First-principles data

formula & space group & system & theory & result \\
\hline
anatase-type ZrO2 & I41/amd & temperature: 600 & r2SCAN meta-GGA & lattice thermal conductivity in its best direction at 600 K by the Boltzmann equation in r2SCAN 7.39 W/(m K); mean lattice thermal conductivity with one isotope of each element at 600 K by the Boltzmann equation in r2SCAN 6.22 W/(m K); share of the heat-carrying phonons' scattering that is by four-phonon collisions at 600 K by the Boltzmann equation in r2SCAN 21 %; free path beyond which half of the heat is carried at 600 K by the Boltzmann equation in r2SCAN 8.8 nm \\
MgAl$_3$B$_2$ & P3m1 & - & r2SCAN meta-GGA & net moment 0.00 μB per atom \\
La$_2$Hg$_2$Cd$_{12}$Zn$_3$ & C2/m & - & PBEsol, quasi-harmonic to first order & mean linear thermal expansion at 300 K by PBEsol 22.5 10⁻⁶/K; mean Grüneisen parameter at 300 K by PBEsol 2.41; thermal pressure coefficient at 300 K by PBEsol 4.69 MPa/K \\
LiCuTeI$_6$ & R3 & - & r2SCAN+rVV10 & energy of formation -0.41 eV per atom \\
Ba$_3$Ti$_3$O$_6$(BO$_3$)$_2$ & P$\bar{6}$2m & - & r2SCAN, averaged at 300 K & mean hole mass 5.44 mₑ \\
RbSb(PF$_6$)F$_3$ & R3m & gap: G0W0 & the Bethe-Salpeter equation (on r2SCAN's bands) & binding energy of the lowest singlet exciton by the Bethe-Salpeter equation 3.076 eV; height of the first bright exciton above the lowest singlet 0.000 meV; separation of the lowest singlet from the first that isn't dark 0.000 meV; total oscillator strength of the first bright exciton 2.13 per nm³; best-polarised oscillator strength of the first bright exciton 3.2 per nm³; height of the lowest singlet exciton above the lowest triplet 1902.1 meV \\
Hg6TaTe4F9 & R3 & - & r2SCAN meta-GGA & volume 31.1 Å³ per atom \\
Y$_2$TaN$_3$ & C2/m & - & r2SCAN meta-GGA & density 8.64 g/cm³; energy above competing phases 92 meV/atom; cohesive energy 6.76 eV/atom; states at Fermi level 0.28 per eV per atom \\
Sr$_4$Bi$_2$O & I4/mmm & - & r2SCAN+rVV10 & density-of-states mass of the electrons 0.30 mₑ; electron mass in the lightest direction 0.19 mₑ; electron mass in the heaviest direction 0.90 mₑ; electrons' distance to the next band at their edge 0.37 eV; density-of-states mass of the holes 0.82 mₑ; hole mass in the lightest direction 0.30 mₑ \\
Ag2MgGeS4 & I-4 & - & r2SCAN meta-GGA & density 4.08 g/cm³ \\
L12 YPt3 & Pm-3m & - & r2SCAN meta-GGA & density 16.24 g/cm³; states at Fermi level 0.72 per eV per atom \\
ScOCl & Pmmn & - & r2SCAN+rVV10 with independent particles and HSE06's gap, at 589 nm & birefringence at 589 nm, if that lies below the direct gap 0.109; refractive index at 589 nm, if that lies below the direct gap 1.88 \\
NaBaLaH$_6$ & P3 & - & r2SCAN+rVV10 & density 3.77 g/cm³; energy above competing phases 32 meV/atom \\
Ti$_3$Ta$_2$Mo$_2$Zn & P4/mmm & - & r2SCAN meta-GGA & density 9.65 g/cm³; energy above competing phases 28 meV/atom; cohesive energy 5.48 eV/atom; states at Fermi level 1.27 per eV per atom \\
LaThBe$_4$Si$_4$ & P4/mmm & - & isotropic Eliashberg theory in PBEsol & superconducting temperature by isotropic Eliashberg theory 3.1 K \\
Rb$_2$SrTa$_2$O$_7$ & I4/mmm & - & r2SCAN meta-GGA & electronic permittivity 3.88; lowest optical vibration 60 cm⁻¹; highest vibration at Γ, with the longitudinal shift 808 cm⁻¹ \\